Computed values

* Ba₆Ti₅GeO₁₈ (Amm2, #38): r2SCAN+rVV10 formation energy -3.31 eV/atom
* Li₂CdSiO₄ (Pnma, #62): r2SCAN formation energy -2.39 eV/atom
* SrRh₂Be₄P₂ (P4/mmm, #123): r2SCAN formation energy -0.67 eV/atom
* Li₂PtAg₂ (R3̄m, #166): r2SCAN formation energy -0.30 eV/atom